Computed values

Crystal	System	Method	Remark	Result
Ge(100)-(2×1), with one H on each dimer atom	etch step (*Ge)GeF3 + F(g) → *Ge• + GeF4(g) (F• breaking the last Ge-Ge back bond; once the site has reacted with 2 HF), 1.28 nm² cell	r2SCAN+rVV10	not checked against measurements	reaction energy at infinite separation of both reactants and products -2.57 eV
Si(100)-(2×1) passivated with one Cl per dimer atom (two per dimer)	etch step (*O)2(*SiCl)SiCl + Cl(g) → (*O)2SiCl2 + *SiCl• (Cl• breaking the Si-Si dimer bond; O inserted in two of its back bonds), 1.18 nm² cell	rev-vdW-DF2//r2SCAN+rVV10	not checked against measurements; its electronic state is in doubt; without the halogen atom's spin-orbit coupling	product energy with respect to the separated reactants -2.03 eV
reaction Ni(CH3NC(CH3)NCH2)(Me-amd)* → Ni(Me-amd)* + CH3NC(CH3)NCH2* on Al-terminated Ni2Al3(10-11)	Me-amd: N,N'-dimethylacetamidinate	r2SCAN+rVV10//rev-vdW-DF2	this method puts whole depositions too far uphill	reaction energy for separately adsorbed reactants and products -0.71 eV
SiH2I2* → SiHI2* + H* on tetragonal MoSi2(112), Si-terminated, 4.0 N(CH3)2 nm⁻² precoverage	1.24 nm² cell	rev-vdW-DF2	not checked against measurements; the surface itself rearranges	reaction energy for separately adsorbed reactants and products -0.07 eV
LaF3(0001)	ligand transfer F* + SiI4 → I* + SiFI3, which hands I to a top La atom (originally bonded to 9 F), 1.33 nm² cell	HSE06-D3(BJ)//r2SCAN+rVV10	not checked against measurements; other bonds change too	reaction energy at infinite separation of both reactants and products -0.80 eV; energy change from the separated reactants to the products as adsorbed, desorption not included -1.89 eV; desorption energy of the volatile product 1.09 eV
NiAl(110) with 4.3 Br per nm² on its terrace	etch step *NiBr + *Br → NiBr2(g) (the Ni is an adatom, and takes Br from the terrace), 0.92 nm² cell	r2SCAN+rVV10	not checked against measurements; a structure isn't fully relaxed	ΔE_rxn before desorption of the products 0.07 eV
HCOOH(a) → HCOO(a) + H(a) on the Ru(10-15) surface with a preadsorbed oxygen density of 8.9 atoms/nm²	1.35 nm² cell	rev-vdW-DF2	not checked against measurements; the search may have missed a lower arrangement of the layer	reaction energy for separately adsorbed reactants and products -0.22 eV
the reaction RuCl4* → RuCl3* + Cl* on Ru/Si-terminated CsCl-type RuSi(110) precovered with 14.4 Si per nm²	0.97 nm² cell	optB88-vdW//rev-vdW-DF2	this method puts whole depositions too far uphill; the surface itself rearranges; the layer rearranges into a higher form than its reference, and a lower one may exist; an adsorbed state may be short-lived	reaction energy for separately adsorbed reactants and products -1.75 eV
the reaction cyclo[CH(SiH)CHCHCHCH]* → (Cp)* + SiH* on Si-terminated HfSi(210) (axes b < c < a)	-	RPBE//rev-vdW-DF2	not checked against measurements	reaction energy for separately adsorbed reactants and products -0.38 eV
the reaction SiH3SiH2SiH2* → SiH3SiH2* + SiH2* on Ni/Si-terminated NiSi(010) (axes b < a < c)	-	RPBE//rev-vdW-DF2	not checked against measurements; an adsorbate has partly split	reaction energy for separately adsorbed reactants and products -0.69 eV
reaction MoCp2Cl2* + H* → MoCpCl2* + CpH* on Mo(110)	-	optB88-vdW//rev-vdW-DF2	this method puts whole depositions too far uphill	reaction energy for separately adsorbed reactants and products -2.25 eV
La2Si2O7 glass	reaction Si-O + HF → Si-F + H-O of one molecule with one Si-O bond, at one 1.61 Å bond picked for a low transition state, with the attacked Si bonded to 4 O, and the leaving O to 1 Si and 2 La at angles of 121° and 125° to the bond	rev-vdW-DF2 on r2SCAN+rVV10 geometries	the same calculation in r2SCAN+rVV10 missed its lab check on reaction energies; a learned potential made the glass; other bonds change too; the search is unsure in glasses with a metal; the attacked bond doesn't fully break	reaction energy ΔE referenced to the isolated molecule and the bare glass, negative if favorable -0.51 eV
cyclo[C(CH)CCCHCH(O)](ads) + O(ads) → cyclo[C(CH)CCCCH(O)](ads) + OH(ads) on Ir(100)	-	RPBE//rev-vdW-DF2	not checked against measurements	reaction energy for separately adsorbed reactants and products 0.41 eV
Ta3N5 glass	reaction Ta-N + NH3 → Ta-NH2 + H-N of one molecule with one Ta-N bond, at one 2.04 Å bond picked as typical, with the attacked Ta bonded to 6 N, and the leaving N to 4 Ta at angles of 99°, 112° and 127° to the bond	rev-vdW-DF2 on r2SCAN+rVV10 geometries	the same calculation in r2SCAN+rVV10 missed its lab check on reaction energies; a learned potential made the glass; other bonds change too; the search is unsure in glasses with a metal; the attacked bond doesn't fully break	reaction energy ΔE referenced to the isolated molecule and the bare glass, negative if favorable 0.98 eV
amorphous GeS2	reaction S-S + H2O → S-OH + H-S of one molecule with one S-S bond, at one 2.06 Å bond picked for a low transition state, with the attacked S bonded to 1 S and 1 Ge, and the leaving S to 1 S and 1 Ge at an angle of 106° to the bond	rev-vdW-DF2 on r2SCAN+rVV10 geometries	the same calculation in r2SCAN+rVV10 missed its lab check on reaction energies; a learned potential made the glass	reaction energy ΔE referenced to the isolated molecule and the bare glass, negative if favorable 0.80 eV
hydroxylated anatase TiO2(001) surface with a terminal OH density of 4.7 nm⁻²	reaction O-H* + TiBr4 → O-TiBr3* + HBr (first ligand exchange), 1.28 nm² cell	rev-vdW-DF2//r2SCAN+rVV10	not checked against measurements	E_rxn (separated products vs. separated reactants) 0.11 eV; reaction energy for the lowest-energy site found, between separated reactants and separated products -0.27 eV; E_rxn with the gaseous product still adsorbed, relative to the separated reactants -0.01 eV; desorption energy of the gas-phase product 0.12 eV
organosilicate glass (SiCOH) with one methyl group to each Si (modelled as Si22C22O33H66)	reaction Si-CH3 + CH3OH → Si-OCH3 + CH4 of one molecule with one Si-CH3 bond, at one 1.86 Å bond picked as typical, with the attacked Si bonded to 2 O and 2 C, and the leaving C to 3 H and 1 Si at angles of 110°, 111° and 112° to the bond	rev-vdW-DF2 on r2SCAN+rVV10 geometries	the same calculation in r2SCAN+rVV10 missed its lab check on reaction energies; the glass is a bond-switching model	reaction energy ΔE (from the isolated molecule and bare glass, byproduct released as gas, negative if favorable) -1.23 eV
H abstraction from adsorbed 1,3-CHD by the Pt(111) surface to form cyclo[CH2CHCHCHCHCH]* and H*	chd: 1,3-cyclohexadiene	rev-vdW-DF2	not checked against measurements	reaction energy for separately adsorbed reactants and products -0.36 eV
Mo(PF3)3* → Mo(PF3)2* + PF3* on the Mo/N-terminated β-Mo2N(001) surface	-	rev-vdW-DF2	this method puts whole depositions too far uphill	reaction energy for separately adsorbed reactants and products -0.15 eV
cleavage of CH3Cl* into CH3* + Cl* on a D0₂₃ ZrAl3(110) slab terminated by Al	-	RPBE//rev-vdW-DF2	not checked against measurements	reaction energy for separately adsorbed reactants and products -1.95 eV
reaction Al(iPr-amd)(C2H5)* → Al(iPr-amd)* + C2H5* on Al/Cu-terminated η2-CuAl(001) (axes b < c < a)	iPr-amd: N,N'-diisopropylacetamidinate	optB88-vdW//rev-vdW-DF2	this method puts whole depositions too far uphill	reaction energy for separately adsorbed reactants and products 0.67 eV
SrTiO3(001) (tetragonal phase, TiO2 termination, no adsorbates)	etch step *OH + *OH → *O + H2O(g) (H2O forming from OH and a neighbouring OH; once the site has reacted with 2 HCl), 1.21 nm² cell	rev-vdW-DF2//r2SCAN+rVV10	not checked against measurements; the initial surface may have a lower form	ΔE to the separated products 1.73 eV; ΔE_rxn before desorption of the products 0.65 eV
reaction TiCp2(NH)* + H* → TiCp(NH)* + CpH* on N/Ti-terminated TiN(100)	-	optB88-vdW//rev-vdW-DF2	this method puts whole depositions too far uphill	reaction energy for separately adsorbed reactants and products 0.52 eV
splitting of Ru(PF3)3* into Ru(PF3)2* + PF3* on the mixed aluminum/ruthenium-terminated RuAl(110) surface	-	rev-vdW-DF2	this method puts whole depositions too far uphill; a pose with a barely broken bond is lower	reaction energy for separately adsorbed reactants and products -0.62 eV